{"formula": "am-SiO2 with a surface OH concentration of 4.1 per nm²", "case": "C atom (in C12H14Hf; bonded to H, 2 C and Hf; one of 8 alike) of the adsorbed product of the step O-H* + O-Hf(MeCp)2(OMe)* → (O)2Hf(MeCp)2* + MeOH (earlier: Hf(MeCp)2Me(OMe) binds at O-H and loses Me as CH4), θ = 0.69 nm⁻²", "xc": "HSE06 ΔSCF on r2SCAN+rVV10 geometries", "remark": "not checked against measurements; one small patch, and a learned potential made the glass; the surface is metastable, as it has a lower form; the product may have lower forms", "core-level C 1s binding-energy shift (relative to C bonded to H, 2 C and Hf in gaseous Hf(MeCp)2Me(OMe), 1.42, 1.42 and 2.50 Å from its heavy neighbours) [eV]": 0.43}